| formula | system | theory | remark | intrinsic coercive field from the maximum slope of the switching path, forward [MV/cm] | backward-switching intrinsic Ec, from the steepest gradient of the energy–polarization path [MV/cm] |
|---|---|---|---|---|---|
| oxygen-doped wurtzite AlN (6.25% of the anion sites) with 2.08% compensating cation vacancies | (0001) film at +1% biaxial strain, Al47N45O3 cell, uniform polarization reversal through the layered hexagonal structure | DFT (r2SCAN) | the same calculation in r2SCAN+rVV10 missed its lab check; real films switch at far lower fields | 34.6 | 34.6 |
| In-substituted polar orthorhombic HfO₂ with In on 6.25% of cation sites and 1.56% of the O sites vacant to compensate it | uniform switching with polar-spacer interchange, (111) film, ε_biax = 0%, one quasirandom Hf₃₀In₂O₆₃ cell | DFT (r2SCAN) | the same calculation in r2SCAN+rVV10 missed its lab check; another path to the same state is lower; real films switch at far lower fields | 13.4 | 12.8 |
| Sc-substituted polar orthorhombic Hf₀.₂₅Zr₀.₇₅O₂ with Sc on 12.5% of cation sites and 3.12% of the O sites vacant to compensate it | zero pressure, single Zr₂₁Hf₇Sc₄O₆₂ SQS realization, uniform (no nucleation or domain walls) switching through the tetragonal phase | DFT (r2SCAN) | the same calculation in r2SCAN+rVV10 missed its lab check; probably an upper bound; real films switch at far lower fields | 4.9 | 4.2 |
| Al/V co-substituted Pca2₁ ZrO₂ (Al on 3.12% of cation sites, V on 3.12% of cation sites) | σ = 0, Zr₃₀AlVO₆₄ SQS (one configuration), homogeneous P reversal through Pbcm, O anions traversing the metal planes | r2SCAN+rVV10 | this method missed its lab check; real films switch at far lower fields | 12.7 | 13.4 |
| Ba-substituted polar orthorhombic Hf₀.₅Zr₀.₅O₂ with Ba on 3.12% of cation sites and 1.56% of the O sites vacant to compensate it | uniform switching with polar-spacer interchange, (111) film, ε_biax = +2%, one quasirandom Zr₁₆Hf₁₅BaO₆₃ cell | r2SCAN+rVV10 | this method missed its lab check; another path to the same state is lower; real films switch at far lower fields | 11.9 | 11.4 |
| Be-substituted polar orthorhombic HfO₂ with Be on 3.12% of cation sites and 1.56% of the O sites vacant to compensate it | uniform switching with polar-spacer interchange, (001) film, ε_biax = -2%, one quasirandom Hf₃₁BeO₆₃ cell | DFT-LDA | the same calculation in r2SCAN+rVV10 missed its lab check; real films switch at far lower fields | 13.5 | 14.8 |
| polar orthorhombic (Pca21) HfO2 with Gd on 6.25% of the cation sites and compensating vacancies on 1.56% of the O sites | (111) film at +3% biaxial strain, one quasi-random Hf30Gd2O63 cell, uniform polarization reversal with oxygen crossing the cation planes, through Pbcm | DFT (PBEsol) | the same calculation in r2SCAN+rVV10 missed its lab check; real films switch at far lower fields | 20.5 | 19.1 |
| wurtzite ZnO containing 8.33 at.% beryllium relative to total cations | biaxially strained (+2%) (0001) film, single Zn₄₄Be₄O₄₈ SQS, coherent polarization reversal through the layered hexagonal phase | DFT-LDA | the same calculation in r2SCAN+rVV10 missed its lab check; real films switch at far lower fields | 23.8 | 23.8 |
| Sr-substituted polar orthorhombic HfO₂ with Sr on 3.12% of cation sites and 1.56% of the O sites vacant to compensate it | biaxially strained (+2%) (001) film, single Hf₃₁SrO₆₃ SQS, coherent polarization reversal, O-crossing path through Pbcm (cation planes traversed) | DFT (PBEsol) | the same calculation in r2SCAN+rVV10 missed its lab check; real films switch at far lower fields | 17.4 | 17.4 |
| ferroelectric orthorhombic HfO₂ (space group Pca21) with 3.12% of the anion sites occupied by N and 3.12% by H | polar–spacer layer exchange pathway, uniform ferroelectric switching in a Hf₃₂O₆₀N₂H₂ supercell at zero stress | DFT (r2SCAN) | the same calculation in r2SCAN+rVV10 missed its lab check; another path to the same state is lower; real films switch at far lower fields | 20.8 | 13.5 |
| Be-substituted polar orthorhombic ZrO₂ with Be on 3.12% of cation sites and 1.56% of the O sites vacant to compensate it | biaxially strained (+2%) (111) film, single Zr₃₁BeO₆₃ SQS, coherent polarization reversal, O-crossing path through Pbcm (cation planes traversed) | r2SCAN+rVV10 | this method missed its lab check; real films switch at far lower fields | 15.9 | 16.0 |
| Ga-substituted polar orthorhombic Hf₀.₅Zr₀.₅O₂ with Ga on 12.5% of cation sites and 3.12% of the O sites vacant to compensate it | uniform switching with polar-spacer interchange, (001) film, ε_biax = -2%, one quasirandom Hf₁₄Zr₁₄Ga₄O₆₂ cell | DFT (PBEsol) | the same calculation in r2SCAN+rVV10 missed its lab check; real films switch at far lower fields | 9.0 | 18.5 |
| polar o-phase (Pca21) Hf₀.₅Zr₀.₅O₂ containing uncompensated O vacancies at a site concentration of 1.56% | biaxially strained (+2%) (001) film, single Hf₁₆Zr₁₆O₆₃ SQS, coherent polarization reversal, O-crossing path through Pbcm (cation planes traversed) | DFT (r2SCAN) | the same calculation in r2SCAN+rVV10 missed its lab check; real films switch at far lower fields | 15.3 | 15.3 |
| Ba/Mo co-substituted Pca2₁ HfO₂ (Ba on 3.12% of cation sites, Mo on 3.12% of cation sites) | σ = 0, Hf₃₀BaMoO₆₄ SQS (one configuration), homogeneous P reversal through Pbcm, O anions traversing the metal planes | r2SCAN+rVV10 | this method missed its lab check; real films switch at far lower fields | 17.4 | 18.9 |
| Y-substituted polar orthorhombic HfO₂ with Y on 6.25% of cation sites and 1.56% of the O sites vacant to compensate it | biaxially strained (+1%) (001) film, single Hf₃₀Y₂O₆₃ SQS, coherent polarization reversal, O-crossing path through Pbcm (cation planes traversed) | DFT-LDA | the same calculation in r2SCAN+rVV10 missed its lab check; real films switch at far lower fields | 18.6 | 18.0 |
| polar orthorhombic (Pca21) Hf0.5Zr0.5O2 with La on 6.25% of the cation sites and Ta on 6.25% of the cation sites | (001) film at +2% biaxial strain, one quasi-random Hf14Zr14La2Ta2O64 cell, uniform polarization reversal with oxygen crossing the cation planes, through Pbcm | DFT-LDA | the same calculation in r2SCAN+rVV10 missed its lab check; real films switch at far lower fields | 15.1 | 15.2 |
| wurtzite Al0.75Sc0.25N with Hf on 4.17% of the cation sites and C on 4.17% of the anion sites | stress-free, one quasi-random Al34Sc12Hf2C2N46 cell, uniform polarization reversal through the layered hexagonal structure | r2SCAN+rVV10 | this method missed its lab check; real films switch at far lower fields | 14.4 | 15.1 |
| wurtzite GaN with Mg on 8.33% of the cation sites and Si on 8.33% of the cation sites | (0001) film at -2% biaxial strain, one quasi-random Ga40Mg4Si4N48 cell, uniform polarization reversal through the layered hexagonal structure | DFT (PBEsol) | the same calculation in r2SCAN+rVV10 missed its lab check; real films switch at far lower fields | 49.2 | 49.0 |
| polar orthorhombic (Pca21) HfO2 with Ho on 6.25% of the cation sites and compensating vacancies on 1.56% of the O sites | stress-free, one quasi-random Hf30Ho2O63 cell, uniform polarization reversal with oxygen crossing the cation planes, through Pbcm | DFT (r2SCAN) | the same calculation in r2SCAN+rVV10 missed its lab check; real films switch at far lower fields | 19.4 | 19.1 |
| cation-deficient wurtzite Al₀.₇₅Sc₀.₂₅N with 2.08% of cation sites vacant to compensate Si on 6.25% of cation sites | biaxially strained (+3%) (0001) film, single Al₃₂Sc₁₂Si₃N₄₈ SQS, coherent polarization reversal through the layered hexagonal phase | DFT-LDA | the same calculation in r2SCAN+rVV10 missed its lab check; real films switch at far lower fields | 10.5 | 10.6 |
| Sn-alloyed polar Pca2₁ ZrO₂ with Sn on 6.25% of cation sites | biaxially strained (+2%) (111) film, single Zr₃₀Sn₂O₆₄ SQS, coherent polarization reversal, O-crossing path through Pbcm (cation planes traversed) | DFT (r2SCAN) | the same calculation in r2SCAN+rVV10 missed its lab check; real films switch at far lower fields | 14.5 | 15.1 |
| wurtzite Zn0.67Mg0.33O with Se on 2.08% of the anion sites | stress-free, one quasi-random Zn32Mg16O47Se cell, uniform polarization reversal through the layered hexagonal structure | DFT (PBEsol) | the same calculation in r2SCAN+rVV10 missed its lab check; real films switch at far lower fields | 13.0 | 11.8 |
| Mg-substituted polar orthorhombic HfO₂ with Mg on 6.25% of cation sites and 3.12% of the O sites vacant to compensate it | uniform switching with polar-spacer interchange, (111) film, ε_biax = -2%, one quasirandom Hf₃₀Mg₂O₆₂ cell | DFT (r2SCAN) | the same calculation in r2SCAN+rVV10 missed its lab check; real films switch at far lower fields | 10.4 | 3.4 |
| Ca-Zr co-doped wurtzite AlN with 8.33% Ca and 8.33% Zr on the cation sites | biaxially strained (+2%) (0001) film, single Al₄₀Ca₄Zr₄N₄₈ SQS, coherent polarization reversal through the layered hexagonal phase | r2SCAN+rVV10 | this method missed its lab check; real films switch at far lower fields | 23.3 | 22.6 |
| ferroelectric orthorhombic ZrO₂ (space group Pca21) with 1.56% of the anion sites occupied by N and 1.56% by Cl | stress-free Zr₃₂O₆₂NCl supercell, uniform ferroelectric switching through the tetragonal phase | DFT (PBEsol) | the same calculation in r2SCAN+rVV10 missed its lab check; real films switch at far lower fields | 11.3 | 10.7 |
| Sr-substituted polar orthorhombic Hf₀.₅Zr₀.₅O₂ with Sr on 3.12% of cation sites and 1.56% of the O sites vacant to compensate it | uniform switching with polar-spacer interchange, (001) film, ε_biax = -3%, one quasirandom Zr₁₆Hf₁₅SrO₆₃ cell | DFT (PBEsol) | the same calculation in r2SCAN+rVV10 missed its lab check; real films switch at far lower fields | 11.4 | 9.8 |
| Tb-substituted polar orthorhombic ZrO₂ with Tb on 6.25% of cation sites and 1.56% of the O sites vacant to compensate it | σ = 0, Zr₃₀Tb₂O₆₃ SQS (one configuration), homogeneous P reversal through Pbcm, O anions traversing the metal planes | r2SCAN+rVV10 | this method missed its lab check; real films switch at far lower fields | 15.1 | 13.8 |
| wurtzite BeO with Zn on 50% of the cation sites | stress-free, one quasi-random Be24Zn24O48 cell, uniform polarization reversal through the layered hexagonal structure | DFT-LDA | the same calculation in r2SCAN+rVV10 missed its lab check; real films switch at far lower fields | 34.6 | 35.3 |
| wurtzite GaN with In on 16.7% of the cation sites | (0001) film at -2% biaxial strain, one quasi-random Ga40In8N48 cell, uniform polarization reversal through the layered hexagonal structure | DFT (PBEsol) | the same calculation in r2SCAN+rVV10 missed its lab check; real films switch at far lower fields | 49.7 | 49.9 |
| Ti-alloyed polar Pca2₁ Hf₀.₇₅Zr₀.₂₅O₂ with Ti on 3.12% of cation sites | σ = 0, Hf₂₃Zr₈TiO₆₄ SQS (one configuration), homogeneous P reversal through Pbcm, O anions traversing the metal planes | r2SCAN+rVV10 | this method missed its lab check; real films switch at far lower fields | 15.8 | 15.9 |
| o-Hf₀.₅Zr₀.₅O₂ (Pca2₁, polar) | uniform switching with polar-spacer interchange, (011) film, ε_biax = -1%, one quasirandom Hf₁₆Zr₁₆O₆₄ cell | DFT (r2SCAN) | the same calculation in r2SCAN+rVV10 missed its lab check; real films switch at far lower fields | 13.7 | 13.7 |
| hexagonal wurtzite AlN having Mg on 18.8% of its cation sites and compensating vacancies on 6.25% of its N sites | 0 GPa, one Al₃₉Mg₉N₄₅ quasirandom supercell, spatially uniform +P to −P switching through P6_3/mmc | r2SCAN+rVV10 | this method missed its lab check; real films switch at far lower fields | 17.5 | 17.9 |